First-principles data

At the AM05 level, Cd substituting for Ag in SrMg4AgZn2 (R-3m) (1 in 4) shows a density of states within about 0.4 eV of the Fermi level of 0.428 states/eV per atom.
At the SevenNet-0 (machine-learned potential) level, the neutral point defect Va(Ta) (next to 3 C and 3 N) in Ta₅C₂N₃ (P-6m2) (40-atom simulation cell, with respect to the elemental phases) shows a formation energy of 2.10 eV.
According to DFT (r2SCAN), Hf2ZrN (Cmmm) has a volume of 17.7 Å³/atom.
According to DFT (r2SCAN), Ti₂Mg₂SrO₇ (Cm) (remark: doubtful) has a mean electron effective mass of 1.23 m_e.
According to hybrid DFT (HSE06), a neutral Li-on-Cd antisite in LiCdBO3 (P-6) (36-atom cell) has a calculated widest gap near the Fermi level of 3.530 eV, a calculated gap between filled and empty levels of 0.000 eV, a net spin moment of the cell of 1 μB and a largest spin moment on one atom of 0.107 μB.
According to HISS, Ir₈Fe₃(100) (C2/m) (4.1 Å thick layer) (remark: doubtful) has a work function of 5.04 eV.
According to r²SCAN+D3(BJ)-ATM, a neutral As-on-Ga antisite (site 4 of 5) in Ga5AlP2As4 (Pmm2) (24-atom cell, from the pure elements) has a formation energy of 2.59 eV.
According to hybrid DFT (HSE06), the point defect Cl(Br) (site 1 of 2) in Pb₂TlKBr₆ (R3) (site fraction 1/18) has a calculated widest gap near the Fermi level of 3.195 eV and a calculated gap between filled and empty levels of 3.195 eV.
At the r²SCAN+SOC level, the (100) surface of VMo (Pmmn) (9.2 Å film) (remark: doubtful: it includes the strain energy of another functional's geometry) shows a surface energy of 3.25 J/m2.
According to DFT-LDA, a slab cut parallel to the (101) plane of Ru₂BaAs₂ (thickness t ≈ 8 Å (ordered-cell indices), Bi substitution at the outermost As sites) has a density of states within about 0.2 eV of the Fermi level of 0.971 states/eV per atom.
According to HISS, Cs substituting for Ba in BaCrS2 (P4/nmm) (1 in 8) has a calculated widest gap near the Fermi level of 1.608 eV, a calculated gap between filled and empty levels of 1.608 eV, a net spin moment of the cell of 1 μB and a largest spin moment on one atom of 3.565 μB.
According to DFT (r2SCAN), Pt₂ScSi(010) (Cmcm) (9.8 Å thick layer) has a mean distance to the nearest neighbour of 2.503 Å, a distance between the film's outermost nuclei of 8.380 Å and a shortest distance between two atoms of 2.383 Å.
According to DFT (r2SCAN), the neutral point defect Va(Pd) in PdPt₂Ge (Fmmm) (supercell size: 32 atoms) has a density of states within about 0.4 eV of the Fermi level of 0.365 states/eV per atom.
At the DFT (PBEsol) level, GaPdO₂(11-20) (R-3m) (13.2 Å thick layer) shows a surface energy of 1.33 J/m2.
At the hybrid DFT (HSE06) level, GaHgSbTe(11-20) (R3m) (11.1 Å thick layer) shows an ionization energy of 5.15 eV.
At the hybrid DFT (HSE06) level, the point defect Ag(Au) in Ga₂Au₂Ba (I4/mmm) (site fraction 1/10) shows a density of states within about 0.4 eV of the Fermi level of 0.453 states/eV per atom.